DFT results

formula & case & method & ΔS with respect to the free reactants at 298 K and 1 bar [J/(mol K)] & total Hirshfeld charge of the reactant 1 fragment [e] \\
\hline
product complex of the gas-phase protolysis Pt(CH3)3Cp + CH3C(O)OH → Pt(CH3C(O)O)(CH3)2Cp + CH4 & spin singlet & ωB97X-D3(BJ) & -147.2 & 0.34 \\